First-principles data

DFT-r2SCAN predicts that Al3NP2 (space group P3m1) has a lowest optical phonon at the zone centre (negative if imaginary) of 99.68 cm⁻¹.
DFT-r2SCAN gives In₃PSb₂ (space group I4/mmm) (+0.8% uniaxial strain parallel to [100]) a volume of 26.0 Å³/atom.
DFT-r2SCAN predicts that MoWNb (space group P3m1) (at a pressure of 6 GPa) has a calculated band gap of 0.00 eV.
SevenNet-0+D3(BJ) (machine-learned potential) gives ScGaCu₂O₄ (space group P3̄m1) a shear modulus (Hill average) of 36.11 GPa, a Young's modulus (Hill average) of 99.65 GPa, an elastic constant C11 of 179.5 GPa, an elastic constant C12 of 79.62 GPa, an elastic constant C13 of 100.9 GPa and an elastic constant C33 of 416.9 GPa.